Calculated properties

We ran DFT-PBEsol on HfTi2MoN4 (P3m1) (at 6 GPa) and found that its N(E) within ~0.2 eV of E_F is 0.549 states/eV per atom.